NbZrF₆ (Fm3̄m) ((001) in-plane biaxial strain of +3%) was studied in PW91, where its density of states within about 0.2 eV of the Fermi level equals 1.107 states/eV per atom. rutile tantalum dioxide was studied in revTPSS, where its density of states within about 0.2 eV of the Fermi level equals 0.418 states/eV per atom. Within AM05, Al₃Ag (Cmmm) (at the lattice parameters of CuAl₃) is found to have a density of states within about 0.2 eV of the Fermi level of 0.344 states/eV per atom. TiN (P63/mmc) was studied in DFT (PBE), where its density of states within about 0.2 eV of the Fermi level equals 0.373 states/eV per atom. Be3ZnO3Te (Pm) was studied in DFT (PBEsol), where its density of states within about 0.2 eV of the Fermi level equals 0.081 states/eV per atom. VInP₂I₂ (P6̄m2) ((0001) in-plane biaxial strain of +0.5%) was studied in MS2, where its density of states within about 0.2 eV of the Fermi level equals 0.396 states/eV per atom. Ti2PtSe2Te4 (P3m1) was studied in LAK, where its density of states within about 0.2 eV of the Fermi level equals 0.396 states/eV per atom. Within r2SCAN+rVV10, Ni₂Pt₃Ge₂Si₃ (Cmmm) (at 16 GPa) is found to have a density of states within about 0.2 eV of the Fermi level of 0.356 states/eV per atom.